Simulation summary

Formula  Symmetry  Case  Theory  Result
VS2H  R3m  -  HSE12s+SOC  calculated energy gap 1.4 eV
AlGaN2  P3m1  -  SCAN0  calculated energy gap 4.8 eV
VNi2Sn  P2_1/m, No. 11  -  DFT (r2SCAN)  calculated density 8.720 g/cm^3; ⟨dNN⟩ 2.494 angstrom; length of lattice vector a 5.167 angstrom; unit cell dimension b 4.098 angstrom; length of lattice vector c 5.702 angstrom; lattice angle β of the conventional cell 115.1 deg
LuCuO3  Pbcm, No. 57  +2.25% [010]/[001] shear strain  DFT (r2SCAN)  direction-averaged hole mass mh (harmonic mean) 1.144 m0; optical transition energy (median) 2.823 eV; strain energy 1.202 meV per atom; shearing stress (τ) 1.466 GPa